First-principles data

| Formula | Space group | System | Method | Remark | Result |
|---|---|---|---|---|---|
| cubic PdSe2 | - | (100) slab | DFT-r2SCAN | on (100), O next to Pd, H to Se | barrier to splitting adsorbed H2O in r2SCAN 1.81 eV; barrier to splitting gaseous H2O in r2SCAN 1.61 eV; energy of H2O's fragments side by side in r2SCAN 1.59 eV; transition-state energy for splitting H2O in r2SCAN 1.608 eV |
| V4Ge2C | P-62m | (11-20) slab | DFT-r2SCAN | on the VGe side of (11−20), O nearest to V, H to Ge | barrier to splitting adsorbed H2O in r2SCAN 0.30 eV; transition-state energy for splitting H2O in r2SCAN -1.003 eV |
| Ta2NbOs | Fm-3m | (110) surface | DFT-r2SCAN | on (110), O next to Nb and Ta, H to Os and Ta | barrier to splitting adsorbed H2O in r2SCAN 0.26 eV; energy of H2O's fragments side by side in r2SCAN -2.78 eV; transition-state energy for splitting H2O in r2SCAN -0.616 eV |
| tetragonal W5Si3 | - | (101) slab | DFT-r2SCAN | on (101), next to W | barrier to splitting adsorbed H2O in r2SCAN 0.50 eV; energy of H2O's fragments side by side in r2SCAN -2.10 eV |
| In3Se4 | R-3m | (0001) slab | DFT-r2SCAN | on (0001), O next to In, H to Se | barrier to splitting adsorbed H2O in r2SCAN 1.41 eV; barrier to splitting gaseous H2O in r2SCAN 1.29 eV; energy of H2O's fragments side by side in r2SCAN 1.14 eV; transition-state energy for splitting H2O in r2SCAN 1.288 eV |
| CaPtIn | Pnma | (210) slab | DFT-r2SCAN | on (210), O next to Ca, H to Ca and Pt | barrier to splitting adsorbed H2O in r2SCAN 0.17 eV; transition-state energy for splitting H2O in r2SCAN -0.677 eV |
| AlB2-type TaB2 | P6/mmm | (10-11) slab | DFT-r2SCAN | on (10−11), O next to Ta, H to B and Ta | barrier to splitting adsorbed H2O in r2SCAN 0.73 eV; transition-state energy for splitting H2O in r2SCAN -0.05 eV; energy of H2O's fragments side by side in r2SCAN -0.80 eV |
| Pd5AuIn3 | P63/mcm | (10-10) slab | DFT-r2SCAN | on the Pd side of (10−10), O next to In, H to Pd | barrier to splitting adsorbed H2O in r2SCAN 0.97 eV; barrier to splitting gaseous H2O in r2SCAN 0.60 eV; transition-state energy for splitting H2O in r2SCAN 0.596 eV |
| Zr2Nb2C3 | C2/m | (001) slab | DFT-r2SCAN | on (001), next to Nb | barrier to splitting adsorbed H2O in r2SCAN 0.15 eV; transition-state energy for splitting H2O in r2SCAN -0.866 eV |
| NiSb3 | Im-3 | (100) slab | DFT-r2SCAN | on the first side of (100), next to Sb | barrier to splitting adsorbed H2O in r2SCAN 0.85 eV; barrier to splitting gaseous H2O in r2SCAN 0.54 eV; energy of H2O's fragments side by side in r2SCAN 0.06 eV; transition-state energy for splitting H2O in r2SCAN 0.535 eV |
| AgGa2 | P4/mmm | (101) slab | DFT-r2SCAN | on (101), O next to Ga, H to Ag and Ga | barrier to splitting adsorbed H2O in r2SCAN 1.21 eV; barrier to splitting gaseous H2O in r2SCAN 1.00 eV; energy of H2O's fragments side by side in r2SCAN 0.27 eV; transition-state energy for splitting H2O in r2SCAN 1.004 eV |
| Co6Ge2B | Amm2 | (011) slab | DFT-r2SCAN | on (011), next to Co | barrier to splitting adsorbed H2O in r2SCAN 0.99 eV; barrier to splitting gaseous H2O in r2SCAN 0.42 eV; energy of H2O's fragments side by side in r2SCAN -1.02 eV; transition-state energy for splitting H2O in r2SCAN 0.421 eV |
| Nb3Ir | Pm-3n | (100) surface | DFT-r2SCAN | on the Nb side of (100), O next to Nb, H to Ir and Nb | barrier to splitting adsorbed H2O in r2SCAN 0.21 eV; transition-state energy for splitting H2O in r2SCAN -0.758 eV |
| TiTaOs2 | Fm-3m | (110) slab | DFT-r2SCAN | on (110), O next to Ta, H to Os and Ta | barrier to splitting adsorbed H2O in r2SCAN 0.29 eV; transition-state energy for splitting H2O in r2SCAN -0.744 eV |
| α2-Au3Zn | - | (201) slab | DFT-r2SCAN | on (201), O next to Zn, H to Au | barrier to splitting adsorbed H2O in r2SCAN 1.26 eV; barrier to splitting gaseous H2O in r2SCAN 0.73 eV; transition-state energy for splitting H2O in r2SCAN 0.728 eV |
| Nb2Fe3Co | P63/mmc | (10-10) slab | DFT-r2SCAN | on (10−10), O next to Nb, H to Fe and Nb | barrier to splitting adsorbed H2O in r2SCAN 0.33 eV; transition-state energy for splitting H2O in r2SCAN -0.51 eV |
| Mn3B | Cmcm | (010) surface | DFT-r2SCAN | on (010), next to Mn | barrier to splitting adsorbed H2O in r2SCAN 0.72 eV; barrier to splitting gaseous H2O in r2SCAN 0.18 eV; energy of H2O's fragments side by side in r2SCAN -1.78 eV; transition-state energy for splitting H2O in r2SCAN 0.176 eV |
| HfZr7 | Immm | (010) surface | DFT-r2SCAN | on the Zr side of (010), nearest to Zr | barrier to splitting adsorbed H2O in r2SCAN 0.08 eV |
| Hf4C3N | R-3m | (01-18) slab | DFT-r2SCAN | on (01−18), O next to Hf, H to C and Hf | barrier to splitting adsorbed H2O in r2SCAN 0.23 eV; transition-state energy for splitting H2O in r2SCAN -0.59 eV |
| Zr6N | P-3m1 | (0001) slab | DFT-r2SCAN | on the first side of (0001), nearest to Zr | barrier to splitting adsorbed H2O in r2SCAN 0.02 eV |
| Ta8Sn | I4/mmm | (110) slab | DFT-r2SCAN | on the Ta side of (110), next to Ta | barrier to splitting adsorbed H2O in r2SCAN 0.10 eV; energy of H2O's fragments side by side in r2SCAN -3.28 eV; transition-state energy for splitting H2O in r2SCAN -0.609 eV |
| Pt2PdSi | Cmcm | (112) slab | DFT-r2SCAN | on (112), O next to Si, H to Pt | barrier to splitting adsorbed H2O in r2SCAN 0.36 eV; energy of H2O's fragments side by side in r2SCAN -1.15 eV; transition-state energy for splitting H2O in r2SCAN -0.074 eV |
| HfGa2 | I41/amd | (116) slab | DFT-r2SCAN | on (116), O next to Hf, H to Ga and Hf | barrier to splitting adsorbed H2O in r2SCAN 0.56 eV; transition-state energy for splitting H2O in r2SCAN -0.386 eV |
| HfCo3Si2 | C2/m | (100) surface | DFT-r2SCAN | on the second side of (100), O next to Hf, H to Co and Hf | barrier to splitting adsorbed H2O in r2SCAN 0.40 eV; transition-state energy for splitting H2O in r2SCAN -0.65 eV |